With PBEsol + Boltzmann transport with a constant mean free path, we obtain for FeB-type hafnium monosilicide (space group Pnma) (structure optimized with r2SCAN, axes chosen so that a > c > b) (remark: the same calculation in r2SCAN missed its lab check) an ordinary RH (B ∥ a, B → 0, 295 K) of -7.84 ×10⁻¹⁰ m³/C, a low-field Hall coefficient R0 for H ∥ b at T = 295 K of -20.1 ×10⁻¹⁰ m³/C, a RH (ordinary, B → 0, B ∥ c, T = 295 K, negative if electron-like) of -2.74 ×10⁻¹⁰ m³/C and a directional mean of the ordinary Hall coefficient for ωcτ ≪ 1 at 295 K (RH < 0 for electrons) of -10.2 ×10⁻¹⁰ m³/C.
With transition-state theory on rev-vdW-DF2//r²SCAN+rVV10, we obtain for H2O adsorbed on a full inhibitor layer of butylamine (bound by BuNH2 + OH* → C4H10N* + H2O; 4.2 per nm²) on a-HfO₂ (6.7 OH/nm²) (surface cell area 1.19 nm²) (remark: r2SCAN+rVV10 missed its lab check on layers' densities and losses; one patch of a glass that a learned potential made) an activation energy for molecular desorption from the Arrhenius equation at 250 °C of 0.69 eV, a log10 of the rate constant for non-dissociative desorption in s⁻¹ at 150 °C of 8.7, a log10 of the rate constant for non-dissociative desorption in s⁻¹ at 250 °C of 10.3, a log10 of the rate constant for non-dissociative desorption in s⁻¹ at 350 °C of 11.3 and a log10 of the rate constant for non-dissociative desorption in s⁻¹ at 450 °C of 12.1.
Calculations on an O atom (bonded to 2 In and 2 Ga; 2.84 Å from the defect) at interstitial H (charge +1; as a hydroxyl; nearest metals Ga at 2.3 Å, Ga at 2.4 Å, Ga at 2.5 Å, In at 3.1 Å and In at 3.2 Å) in amorphous ternary oxide containing indium and gallium in a mole ratio of 1 to 5 with LAK on r²SCAN geometries (remark: such values missed their lab check; a learned potential made the glass) yield a ¹⁷O QCC (C_Q) of 1.99 MHz.
Calculations on the reaction PH3(g) → PH2* + H* (dissociative adsorption) at the two atoms of one dimer (bare Si and bare Si) on clean Si(001)-(2×1) with one Ge substituted at the closest like top-layer site that is not bonded to the reaction site (2.36 nm² supercell) with transition-state theory on RPBE//r²SCAN+rVV10 (remark: r2SCAN+rVV10 missed its lab check on barriers) yield a lg(r/s⁻¹) per free surface site, gas → TS, 1 Torr, 600 °C of 2.1, a lg(r/s⁻¹) per free surface site, gas → TS, 1 Torr, 800 °C of 2.2 and a lg(r/s⁻¹) per free surface site, gas → TS, 1 Torr, 1000 °C of 2.3.
With DFT (r2SCAN), we obtain for interstitial Ru in amorphous SiBCN containing 8% H (net charge +4, mean of per-cell minimum-energy sites) (remark: this method missed its lab check; the glass is a bond-switching model; the guest binds to a flaw of the glass in some cells; charge or spin leaves the guest in some cells) a nearest-neighbor distance of Ru of 2.03 Å.
Calculations on the gas-phase reaction [Pb(NMe2)2]2 → 2 Pb(NMe2)2 with r²SCAN-D4//PBE0-D3(BJ) (remark: not checked against measurements) yield an enthalpy change of dissociation at 298 K of 137.1 kJ mol⁻¹.
With PBE0-D3(BJ), we obtain for the gas-phase reaction LuEt3 → LuHEt2 + C2H4 (remark: not checked against measurements) a reaction enthalpy ΔHr at T = 298 K of 128.5 kJ mol⁻¹ and a ΔS of reaction at T = 298 K and p = 1 bar of 160 J/(mol K).
With DFT (r2SCAN), we obtain for a self-supporting film (orientation (110), thickness 0.68 nm) of iridium (space group Fm3̄m) (5 ML thick) (remark: magnetic here, unlike the bulk, perhaps spuriously) a geometry-optimised interlayer separation (layers 1 and 2 from the top) of 1.138 Å, a geometry-optimised interlayer separation (layers 2 and 3 from the top) of 1.450 Å and a geometry-optimised interlayer separation (layers 3 and 4 from the top) of 1.450 Å.
With r²SCAN with HSE06 band edges, we obtain for interstitial Cr in anatase TiO2 (space group I41/amd) (with the pure elements as reservoirs) (remark: a lower state may be missing; not checked against measurements) a defect formation energy with EF halfway between the VBM and CBM of -4.86 eV and a most stable charge state with the Fermi level at midgap of 4 e.
With optB88-vdW//rev-vdW-DF2, we obtain for CH₃CH₂CH₃ on a NiSi(010) surface terminated by both Ni and Si atoms (indexed with b < a < c) (remark: the same calculation in rev-vdW-DF2 missed its lab check on binding energies) a ΔG_ads (harmonic approximation, 200 °C, 10 Pa) of 0.68 eV, a ΔG_ads (harmonic approximation, 300 °C, 10 Pa) of 0.89 eV and a ΔG_ads (harmonic approximation, 400 °C, 10 Pa) of 1.10 eV.
Calculations on an adlayer of Me-amd on Co/Si-terminated CoSi2(110) (1.21 nm² cell, Me-amd: N,N'-dimethylacetamidinate) with RPBE//rev-vdW-DF2 (remark: not checked against measurements; the surface itself rearranges; a forced packing, past saturation) yield an average formation energy per adsorbate at a coverage of 4.1 nm⁻², relative to gas-phase CH₄, NH₃ and H₂ of 6.25 eV.
With PBE0-D3(BJ)//ωB97X-D3(BJ), we obtain for the reaction AlCl₃(CO)(g) + e⁻ → AlCl₃⁻(g) + CO⁺(g) + e⁻ (remark: not checked against measurements) a thermochemical threshold Eth(0 K) of 13.09 eV.
With HSE06 on r²SCAN geometries, we obtain for an O atom (bonded to 2 Ga and 2 Zn; to 2 Ga and 3 Zn without the defect; 3.51 Å from the defect) at interstitial H (charge -1; as a hydroxyl; nearest metals Zn at 2.4 Å, Zn at 2.4 Å, Ga at 2.5 Å, In at 2.9 Å and Ga at 2.9 Å) in underdense amorphous InGaZnO₄ of density 5.53 g/cm³ (remark: such values missed their lab check; a learned potential made the glass; metals trap two of the electrons, and in HSE06 such forms are almost never as stable as charge +1; includes a lasting rearrangement of the glass) a ¹⁷O QCC (C_Q) of 1.10 MHz.
With RPA+rSE@PBEsol//r²SCAN+rVV10, we obtain for EtOH adsorbed on Si(100)-(2×1), with one H on each dimer atom (0.85 intact molecules per nm²) (remark: not checked against measurements) an adsorption energy (negative if bound) of -0.35 eV.
Calculations on a C atom (in C2H6N; bonded to 3 H and N; one of 4 alike) of reacted Sn(NMe2)4 (split into C4H12N2Sn (on Mo) and 2 × C2H6N (on Mo)) on clean Mo(110) (adsorbate coverage of 0.89 per nm²) with RPBE ΔSCF on r²SCAN+rVV10 geometries (remark: not checked against measurements; other products may be lower) yield a ΔBE(C 1s) relative to C bound to 3 H and N in TDMASn vapor after adding the pre-adsorption work function φ of -1.05 eV.
Calculations on a surface N atom (bonded to 4 Ga; 2.3 Å below the surface's top heavy atom; one of 7 alike) of partially F-terminated GaN(0001) (three F to every four top Ga atoms) with r²SCAN+rVV10 (remark: the slab has an unscreened polarization field) yield a shortest N–Ga bond length of 1.95 Å and a maximum bond distance r_max(N–Ga) of 1.99 Å.
With ωB97M-V//ωB97X-D3(BJ), we obtain for gaseous Ge(SiMe3)Cl3 (name: trichloro(trimethylsilyl)germane) a vertical IP of 9.90 eV.
Calculations on an O atom (bonded to 3 Ga; 2.54 Å from the defect) at an O vacancy (charge +2; the missing O was bonded to 2 In and 1 Ga; nearest metals In at 2.2 Å, In at 2.2 Å, Ga at 2.3 Å, Ga at 3.5 Å and Ga at 3.5 Å) in amorphous ternary oxide containing indium and gallium in a mole ratio of 1 to 1 with DFT (r2SCAN) (remark: such values missed their lab check; a learned potential made the glass) yield a ¹⁷O QCC (C_Q) of 5.18 MHz and an electric field gradient asymmetry parameter of 0.15.
Calculations on an O atom (bonded to 3 In and 1 Zn; 2.80 Å from the defect) at an O vacancy (charge +2; the missing O was bonded to 2 In and 1 Zn; nearest metals Zn at 2.1 Å, In at 2.2 Å, In at 2.3 Å, In at 3.3 Å and Zn at 3.5 Å) in amorphous multicomponent oxide with In, Ga and Zn cations in a mole ratio of 2:1:3 with LAK on r²SCAN geometries (remark: such values missed their lab check; a learned potential made the glass) yield a ¹⁷O QCC (C_Q) of 1.63 MHz.
With transition-state theory on HSE06-D3(BJ)//r²SCAN+rVV10, we obtain for the reaction O-AlMe(OiPr)* + H2O → O-Al(OH)(OiPr)* + CH4 (co-reactant's ligand exchange; following O-H* + AlMe2(OiPr) → O-AlMe(OiPr)* + CH4; the grafted Al is bonded to one O and one OH of the surface) on hydroxylated α-Al₂O₃(0001) with 15.3 bridging OH/nm² (1.37 nm² supercell) (remark: r2SCAN+rVV10 missed its lab check on barriers) a log10 of the rate constant in s⁻¹ from the adsorbed state at 300 °C of 6.0 and a log10 of the rate constant in s⁻¹ from the adsorbed state at 400 °C of 7.0.
With r²SCAN+rVV10, we obtain for bis(ethylcyclopentadienyl)ruthenium adsorbed on a full inhibitor layer of HCOOH (bound by HCOOH + OH* → CHO2* + H2O; 1.4 per nm²) on methylated a-SiO₂ (SiOCH model) with 2.8 Si-CH₃ and 1.4 OH per nm² (surface cell area 1.45 nm²) (remark: one patch of a glass that a learned potential made; the slab may have a lower form) a shortest adsorbate–surface H–Si distance (H of the adsorbate, Si of the surface) of 2.89 Å, a height of the precursor's Ru relative to the undisturbed layer's topmost non-H atom of 1.4 Å and a net charge of the adsorbed molecule by Bader charge analysis of 0.02 e.
With DFT (r2SCAN), we obtain for gallium(III) oxide (space group C2/m) (isostructural with β-Ga2O3, a > c > b, 104° between a and c, [010] tensile strain under uniaxial stress conditions) (remark: past the first instability in r2SCAN) a Ga-O bond length (most elongated bond of this type) under a tensile strain of 10% of 2.235 Å, a Ga-O bond length (most elongated bond of this type) under a tensile strain of 12.5% of 2.286 Å, a Ga-O bond length (most elongated bond of this type) under a tensile strain of 15% of 2.342 Å, a Ga-O bond length (most elongated bond of this type) under a tensile strain of 17.5% of 2.416 Å, a Ga-O bond length (most elongated bond of this type) under a tensile strain of 18.8% of 2.452 Å and a Ga-O bond length (most elongated bond of this type) under a tensile strain of 20% of 2.492 Å.
Calculations on an In atom (bonded to 6 O; 2.53 Å from the defect) at an O vacancy holding two H (charge +2; as one H on metal and a hydroxyl; the missing O was bonded to 2 In and 1 Ga; nearest metals Ga at 1.8 Å, In at 2.2 Å, In at 2.4 Å, Ga at 3.4 Å and Zn at 3.5 Å) in amorphous multicomponent oxide with In, Ga and Zn cations in a mole ratio of 3:1:2 with DFT (r2SCAN) (remark: not checked against measurements; a learned potential made the glass; without the cell's charged background, about 0.2 eV higher per unit of positive charge; with the core hole its sign may differ) yield an In 1s binding energy shift in the initial-state approximation, relative to the In mean in the pristine film of -0.19 eV and an In 1s BE shift (initial state only, same atom, defective minus pristine) of 0.18 eV.
With TASK, we obtain for a Si dangling bond (backed by three Si, a centre of the Pb family) near the interface of Si(001)/Si₂N₂O interface (distance from interface 1 into the Si: 0.9 Å) (remark: one site in one model; the same calculation in HSE06 failed its lab check) an Et − Ev (0/-1), Si of 0.98 eV.